Cr(CO)6 adsorbed on amorphous SiO2 with 4.1 OH per nm², coverage 0.69 per nm², intact | HSE06-D3//r2SCAN+rVV10 (remark: the same calculation in r2SCAN+rVV10 missed its lab check; one small patch, and a learned potential made the glass; the surface is metastable, as it has a lower form) | adsorption energy, defined as E(adsorbate/surface) − E(surface) − E(free adsorbate) -0.83 eV
α-aluminium oxide (space group #167), fluorine on the oxygen site (FO), charge +1, atom: O with 4 Al at 1.87 to 1.96 Å, 2.6 Å from the defect | DFT (r2SCAN) | ground-state partial charge on oxygen from Bader analysis -1.67 e | defect-induced change in the Bader charge on oxygen 0.00 e